Calculated properties

## MgTiZn6 intermetallic [P4/mmm, no. 123], neutral antisite zinc on the magnesium sublattice, 32-atom cell
DFT (PBEsol) results
electronic density of states near the Fermi level (within about 0.4 eV): 0.538 states/eV per atom